Simulation summary

Calculations on a Cl atom (bonded to Mo, and to Ti of the surface) of intact adsorbed MoO2Cl2 on hydroxylated anatase TiO2(001) slab with 4.7 terminally bound OH per nm² of surface (coverage 0.78 per nm²) with r²SCAN+rVV10 (remark: the real surface's full reconstruction is left out) yield a length of the Cl–Mo bond of 2.50 Å, a length of the Cl-Ti bond to the substrate of 2.54 Å and a height along the surface normal, measured from the adsorbate-free slab's topmost heavy atom of 0.9 Å.